Computed values

Task: estimate the the RPA on formation and cohesion (on PBEsol's orbitals) result for half-Heusler YPdSb.
Answer: RPA energy of formation ΔEf -1.24 eV per atom and cohesive energy in the random-phase approximation 4.66 eV per atom

Q: What does the RPA on formation and cohesion (on PBEsol's orbitals) give for ScZrPt2 (Amm2) (remark: from hcp Zr)?
A: The RPA energy of formation ΔEf is -1.17 eV per atom.

Task: estimate the the RPA on formation and cohesion (on PBEsol's orbitals) result for LaIn3 (Pm-3m) (remark: from fcc In).
Answer: RPA energy of formation ΔEf -0.54 eV per atom
In the lab, it shows a formation enthalpy of -49.94 kcal/mol (AuCu3 type, 298 K, DTA).

Q: What does the RPA on formation and cohesion (on PBEsol's orbitals) give for MoSi2N4 (P63/mmc)?
A: The RPA energy of formation ΔEf is -0.94 eV per atom and the cohesive energy in the random-phase approximation is 5.85 eV per atom.

Task: estimate the the RPA on formation and cohesion (on PBEsol's orbitals) result for Li2ZrCl6 (R-3) (remark: from hcp Zr).
Answer: RPA energy of formation ΔEf -2.02 eV per atom

Task: estimate the the RPA on formation and cohesion (on PBEsol's orbitals) result for LaZnSn (P-6m2) (remark: from white Sn).
Answer: RPA energy of formation ΔEf -0.72 eV per atom

Q: What does the RPA on formation and cohesion (on PBEsol's orbitals) give for SnS4 (P1) (remark: from white Sn)?
A: The RPA energy of formation ΔEf is -0.28 eV per atom.

Task: estimate the the RPA on formation and cohesion (on PBEsol's orbitals) result for YRh3B2 (P6/mmm).
Answer: RPA energy of formation ΔEf -0.73 eV per atom and cohesive energy in the random-phase approximation 5.94 eV per atom